Simulation summary

amorphous InGaZnO4 with a low mass density of 5.53 g cm⁻³, O atom (bonded to 3 In and 1 Zn; 3.10 Å from the defect) at an O vacancy (charge +2; the missing O was bonded to 1 In, 1 Ga and 2 Zn; nearest metals Ga at 2.4 Å, In at 2.5 Å, Zn at 2.5 Å, Zn at 2.8 Å and Ga at 3.2 Å) / r2SCAN (remark: not checked against measurements; a learned potential made the glass; without the cell's charged background, about 0.2 eV higher per unit of positive charge; with the core hole its sign may differ) / initial-state ΔBE(O 1s) vs. the O mean in the defect-free film -0.25 eV / ΔE_B(O 1s, initial state) with respect to the same site in the defect-free cell 0.25 eV